Calculated properties

P_Si at the a-Ti0.50Si0.50/Si contact (plane 3, site 4, 4 Si neighbours, sample 14) was studied in a tunnelling model on HSE06 + spin-orbit coupling, where its common logarithm of the specific contact resistance ρ_c in Ω·cm² equals -9.22.

In_Si at the a-Ti0.50Si0.50/Si contact (plane 4, site 1, 4 Si neighbours, sample 11) was studied in a tunnelling model on r2SCAN (VASP, relaxed), where its common logarithm of the specific contact resistance ρ_c in Ω·cm² equals -9.22.

Within a tunnelling model on HSE06 + spin-orbit coupling, the As dopant occupying Si site 2 in plane 2 of an amorphous Ti0.50Si0.50 contact to Si (1 Ti and 4 Si nearest neighbors, sample 26) is found to have a common logarithm of the specific contact resistance ρ_c in Ω·cm² of -9.34.

B for Si in plane 5 (site 2, with 4 Si as neighbours) at a contact of amorphous Ti0.50Si0.50 on Si, sample 5 was studied in a tunnelling model on HSE06 + spin-orbit coupling, where its common logarithm of the specific contact resistance ρ_c in Ω·cm² equals -9.27.